DFT results

formula & case & method & remark & result \\
\hline
Sb-doped CdTe (F-43m, 4.5×10²⁰ cm⁻³, 3.12% of Te sites substituted) & periodic array of neutral dopants, at the undoped r2SCAN+rVV10 lattice, no spin-orbit coupling & TASK on r2SCAN geometries & not checked against measurements & shift of the valence band maximum on doping, referenced to the host atomic cores 0.162 eV; VBM spectral weight 81 %; Sb contribution to the valence band maximum 15 %; E$_C$(doped) − E$_C$(undoped) with the host cores aligned 0.056 eV; band-unfolding weight of the CBM state 99 %; Sb character at the bottom of the conduction band 1.3 % \\
cubic SrTiO3 (Pm-3m) with Mo on 12.5% of the Ti sites (2.1×10²¹ cm⁻³) & periodic array of neutral dopants, at the undoped r2SCAN lattice, no spin-orbit coupling & LAK on r2SCAN geometries & not checked against measurements; its carriers are neither clearly free nor bound & shift of the valence band maximum on doping, referenced to the host atomic cores -0.107 eV; VBM spectral weight 100 %; Mo contribution to the valence band maximum 0.0 %; exchange splitting of the valence band maximum (minority minus majority spin) 0.004 eV \\